First-principles data

Task: estimate the r²SCAN on HSE06 geometries result for O_{C}–Al_{C} in diamond (C) (charge -2, spin 1/2, about C1 symmetry, nucleus: C with 4 C at 1.48 to 1.56 Å, 1.48 Å from the atom with the most spin) (remark: in a test radical the isotropic part was over 25% off the all-electron value).
Answer: carbon-13 contact hyperfine coupling -24.7 MHz and b(¹³C) (where A∥ = a + 2b) 1.59 MHz